DFT results

- L12 Fe3Ge, +2% uniaxial strain along [001]: WC net spin moment 1.55 Bohr magnetons per atom [experimental value: unstrained Fe3Ge (cubic, Pm-3m): saturation moment per atom = 1.65 μB]